optB88-vdW//r2SCAN+rVV10 gives the reaction C-H* + RuO4 → C-(RuO4·H)* at a full inhibitor layer of butyltrihydroxysilane (bound by Si(nBu)(OH)3 → SiC4H11O3* + H*; 2.8 per nm²), less one molecule per cell, on methyl-terminated amorphous SiO2 with residual OH (2.8 Si-CH3 and 1.4 OH per nm²), a model of SiOCH (1.45 nm² periodic slab model) (remark: not checked against measurements; one patch of a glass that a learned potential made; the slab may have a lower form) a transition-state energy (relative to the separated reactants) of 0.50 eV, an activation barrier (from the adsorbed state) of 1.33 eV, a shift of the transition-state energy by the inhibitor (inhibited less uninhibited surface, each at its best site) of -0.19 eV and a reaction energy (from the separated reactants to the adsorbed products) of -1.00 eV.